DFT results

RbAg3HfSe4 (P-43m)
functional: r2SCAN+rVV10 shifted to the HSE06 gap
refractive index at long wavelengths: 2.24
electronic permittivity: 5.03
refractive index at 589 nm: 2.38
onset of direct absorption at 1 per μm: 2.88 eV
theoretical onset above band gap: 0.78 eV
onset of direct absorption at 10 per μm: 3.92 eV

C15H13N3 (P-1, triclinic)
functional: r2SCAN+rVV10 shifted to the HSE06 gap
refractive index at long wavelengths: 1.86
electronic permittivity: 3.46
refractive index at 589 nm: 1.94
birefringence at long wavelengths: 0.427
birefringence at 589 nm: 0.534
Abbe number: 13